Within r2SCAN, tetragonal tricobalt phosphide (#129) is found to have a shear modulus of 112 GPa and a Young's modulus of elasticity of 287 GPa.
rhombohedral BaCo2MnO6 (#148) (temperature: 300) was studied in r²SCAN+U (remark: without scattering by spins), where its phonon thermal conductivity κph in the direction where it is highest, from the Boltzmann equation with r2SCAN+U at 300 K equals 39.65 W/m·K, its average lattice thermal conductivity of the isotopically pure crystal at 300 K (BTE, r2SCAN+U) equals 28.84 W/m·K, its lattice thermal conductivity along the a axis at 300 K from the Boltzmann transport equation with r2SCAN+U equals 39.65 W/m·K, its lattice thermal conductivity along the b axis at 300 K (BTE, r2SCAN+U) equals 39.65 W/m·K and its κph ∥ c (300 K, BTE, r2SCAN with Hubbard U) equals 6.99 W/m·K.
Within r²SCANh, orthorhombic CsGaLuO4Rb (#29) is found to have a volume per atom of 19 Å^3/atom.
trigonal Al3Sc4Tc3Zr2 (#164) was studied in Meep, on r²SCAN, where its extinction ratio of the wire grid at 365 nm equals 40.5 dB and its wire-grid polarizer transmittance at 365 nm equals 64 %.
Within PBEsol, monoclinic CaO8Ta2Th (#5) is found to have a computed band-gap energy of 4.1 eV.
LiAl(CN2)2 (P42/nnm) was studied in B3LYP, where its volume per atom equals 13 Å^3/atom.
Within r²SCAN+rVV10, orthorhombic BeNa2Se2 (#72) is found to have a volume per atom of 21 Å^3/atom.
YMnNbO6 (Cm) was studied in r2SCAN, where its volume per atom equals 12 Å^3/atom.